Task: estimate the r2SCAN meta-GGA result for an O atom (bonded to 2 Ga and 2 Zn; to 2 Ga and 1 Zn without the defect; 3.76 Å from the defect) at interstitial H (charge +1; as a hydroxyl; nearest metals In at 2.5 Å, Zn at 2.6 Å, Zn at 2.8 Å, Ga at 2.9 Å and Zn at 3.2 Å) in InGaZnO4 in a low-density amorphous state at 5.53 g/cm³ (remark: such values missed their lab check; a learned potential made the glass).
Answer: quadrupole coupling C_Q of ¹⁷O 3.97 MHz and field-gradient asymmetry η 0.34

Task: estimate the scalar-relativistic MP2 result for an isolated neutral Ar–Sr atom pair (lowest electronic state found, classical scattering by the repulsive part of the potential, by centre-of-mass energy) (remark: not checked against measurements; less sure, as one determinant describes the pair poorly).
Answer: momentum-transfer cross section (at 100 eV) 4.54 Å², momentum-transfer cross section (at 300 eV) 2.57 Å² and momentum-transfer cross section (at 1000 eV) 1.21 Å²

Q: What does harmonic transition-state theory on r²SCAN+rVV10//rev-vdW-DF2 give for COOH* → CO* + OH* on TaN(10-11) (ε phase, N-term.) (remark: the same calculation in rev-vdW-DF2 missed its lab check on barriers)?
A: The log10 of the forward rate constant in s⁻¹ (200 °C) is 6.6, the log10 of the forward rate constant in s⁻¹ (300 °C) is 7.8, the log10 of the forward rate constant in s⁻¹ (400 °C) is 8.6 and the log10 of the backward rate constant in s⁻¹ (300 °C, per site at unit coverages) is -1.5.

Q: What does HSE06 hybrid DFT give for the Na_i–Pt_Si pair in diamond cubic Si (Fd-3m, No. 227) (net spin 0 μB at charge +1 and 1 μB at charge 0) (remark: the spin is unsure)?
A: The transition level above valence band (+1/0) is 0.53 eV and the transition level below conduction band (+1/0) is 0.61 eV.